Simulation summary

MnAuTe2 in P21/m was studied in r2SCAN+rVV10, where its total magnetic moment per atom equals 0.00 μB per atom.
Cs2Co3CrF12 in R-3m was studied in r2SCAN+U, where its total magnetic moment per atom equals 0.39 μB per atom.
Ba₂YCoO₅ (barium yttrium cobalt oxide) in P2₁ was studied in r2SCAN+U, where its total magnetic moment per atom equals 0.00 μB per atom.
Within r2SCAN meta-GGA, the Mg-Cr-Rh compound MgCrRh₂ in P4/mmm is found to have a total magnetic moment per atom of 0.00 μB per atom.
Cs₂Pu₂O₇ (cesium plutonium oxide) in C2/m was studied in r2SCAN+U, where its total magnetic moment per atom equals 0.00 μB per atom.
NpMoO₄ (neptunium molybdenum oxide) in Cmmm was studied in r2SCAN+U, where its total magnetic moment per atom equals 0.83 μB per atom.
the Sc-Co-Cu compound Sc₈CoCu₂ in C2/m was studied in r2SCAN meta-GGA, where its total magnetic moment per atom equals 0.07 μB per atom.
Within r2SCAN meta-GGA, the Zr-Ti compound Zr₃Ti in Pmmn is found to have a total magnetic moment per atom of 0.00 μB per atom.
Within r2SCAN meta-GGA, the Cr-Rh-Pt compound CrRh₂Pt₈ in C2/m is found to have a total magnetic moment per atom of 0.05 μB per atom.
Within r2SCAN meta-GGA, Li₂EuYF₈ (lithium europium yttrium fluoride) in I-4 is found to have a total magnetic moment per atom of 0.50 μB per atom.
Within r2SCAN meta-GGA, the Ti-Fe-Pt compound Ti₄Fe₃Pt in P4/mmm is found to have a total magnetic moment per atom of 0.22 μB per atom.
Within r2SCAN meta-GGA, the Ti-Pt-In compound Ti₄Pt₂In₅ in P2/m is found to have a total magnetic moment per atom of 0.00 μB per atom.
Within r2SCAN meta-GGA, NbK₂Te₃O₁₂ in R-3m is found to have a total magnetic moment per atom of 0.00 μB per atom.
Within r2SCAN+U+rVV10, Sn₂VF₈ (tin vanadium fluoride) in C2/m is found to have a total magnetic moment per atom of 0.09 μB per atom.
BaCeI₄ (barium cerium iodide) in C2/c was studied in r2SCAN+U, where its total magnetic moment per atom equals 0.00 μB per atom.
Ra2CrN3 in P-1 was studied in r2SCAN meta-GGA, where its total magnetic moment per atom equals 0.00 μB per atom.